Formula & Space group & Case & Theory & Remark & Shear force per unit deformed area at 1.4% shear strain [GPa] & Shear force per unit deformed area at 3.5% shear strain [GPa] & Shear force per unit deformed area at 7% shear strain [GPa] & Shear force per unit deformed area at 10.5% shear strain [GPa] & Shear force per unit deformed area at 14% shear strain [GPa] & Shear force per unit deformed area at 17.5% shear strain [GPa] \\
\hline
CoSn & P6/mmm & CoSn-type structure, in shear on (0001) along [-12-10], other stresses relaxed & r2SCAN & run without spin, though a magnetic state lies lower at the highest stress & 1.12 & 2.79 & 5.43 & 7.80 & 9.74 & 11.2 \\